## Ta₂RuCo₅ in Cmmm, No. 65
DFT (PBEsol) results
bulk modulus K: 278 GPa

## Sc₂Al₃SiGe in Cm, No. 8
r2SCAN meta-GGA results
bulk modulus K: 98 GPa

## Ba₂Rh in P3̄m1, No. 164
PET-MAD-S 1.6 (machine-learned potential) results
bulk modulus K: 12 GPa

## Y₂Ag₂TeS₃ in Cm, No. 8
PET-OMat-S (machine-learned potential) results
bulk modulus K: 57 GPa

## TiMoVO₆ in P4₂nm, No. 102
MACE-MPA-0 (machine-learned potential) results
remark: doubtful: it relaxed to a cell whose proportions differ from the given one's by over 8%
bulk modulus K: 216 GPa

## RuRh₂Ga₃ in P4/mmm, No. 123
PET-MAD-S 1.6 (machine-learned potential) results
bulk modulus K: 185 GPa

## Ba2SH2 in P-3m1
WC results
bulk modulus K: 40 GPa

## PdPt₂Sb₂ in R3̄m, No. 166
MACE-MPA-0 (machine-learned potential) results
bulk modulus K: 114 GPa